First-principles data

1. Cr₂O₅Sr (P2₁/m, No. 11): HISS theoretical band gap 3.75 eV
2. In₂Pd₃Sc (P4/mmm, No. 123): M06-SX DOS near EF (about ±0.2 eV) 0.265 states/eV per atom
3. Co₃CuNi₄ (P4/mmm, No. 123): mBEEF DOS near EF (about ±0.2 eV) 0.722 states/eV per atom, DOS spin polarization near EF -57.82 %, max. atomic spin moment ms 1.904 Bohr magnetons
4. Ca₃O₆Sc₂ (I4/mmm, No. 139): hybrid DFT (HSE06) theoretical lowest direct band-gap energy E_dir 4.416 eV
5. A15 AuNb₃, biaxially strained by -3.6% in the (001) plane: SevenNet-l3i5 (machine-learned potential) strain energy 44.34 meV/atom, avg. in-plane stress (+ = tension) -11.44 GPa
6. FeRu₃ (I4/mmm, No. 139): r2SCAN+rVV10 (remark: not the ground state) E_form 0.18 eV per atom
7. NbRu₂V₃ (P4/mmm, No. 123): SevenNet-l3i5 (machine-learned potential) softest optical mode frequency at q = 0 (negative if unstable) 81.27 cm-1
8. Cu₂HfSe₃ (C2/m, No. 12): DFT (r2SCAN) (remark: doubtful) direction-averaged hole mass mh (harmonic mean) 0.519 m0